DFT-r2SCAN predicts that Sc6SnSi2Se3 [C2/m] has a resistivity times mean free path along worst axis of 54.6 ×10⁻¹⁶ Ω m². DFT-r2SCAN predicts that MgAgCd₂ [Pmmn] has a resistivity times mean free path along worst axis of 12.6 ×10⁻¹⁶ Ω m². DFT-r2SCAN predicts that AgAl [P2₁/m] has a resistivity times mean free path along worst axis of 18.3 ×10⁻¹⁶ Ω m². DFT-r2SCAN gives SrCoIn₅ [P4/mmm] a resistivity times mean free path along worst axis of 27.9 ×10⁻¹⁶ Ω m². DFT-r2SCAN gives PdCuGa6 [C2/m] a resistivity times mean free path along worst axis of 13.8 ×10⁻¹⁶ Ω m². DFT-r2SCAN predicts that gamma2-CoZn₁₃ has a resistivity times mean free path along worst axis of 19.5 ×10⁻¹⁶ Ω m². DFT-r2SCAN gives La2Rh3AuAs4 [P-4m2] a resistivity times mean free path along worst axis of 33.2 ×10⁻¹⁶ Ω m². DFT-r2SCAN predicts that L10 MnGa [P4/mmm] has a resistivity times mean free path along worst axis of 26.2 ×10⁻¹⁶ Ω m². DFT-r2SCAN predicts that Ag₃Au₃Zn₁₀ [P6̄2m] has a resistivity times mean free path along worst axis of 19.6 ×10⁻¹⁶ Ω m². DFT-r2SCAN gives Fe₃Ir₃Si₂ [R3m] a resistivity times mean free path along worst axis of 24.3 ×10⁻¹⁶ Ω m² and a spin polarisation of current of 87 %. r2SCAN+rVV10 predicts that Ag₃SiSe₄ [Pmn2₁] has a resistivity times mean free path along worst axis of 109 ×10⁻¹⁶ Ω m². DFT-r2SCAN predicts that Ti₅CuSn₃ [P6₃/mcm] has a resistivity times mean free path along worst axis of 35.2 ×10⁻¹⁶ Ω m² and a spin polarisation of current of -4 %.